First-principles data

Within RPBE//rev-vdW-DF2, RuO₃(OH)(ads) → RuO₄(ads) + H(ads) on the Ru(101̄1) surface (remark: a bond is so stretched that an adsorbate may be little more than its pieces; the barrier may be far too high, as the path may not begin at the reactant's lowest pose) is found to have an activation energy from the adsorbed reactant of 1.52 eV.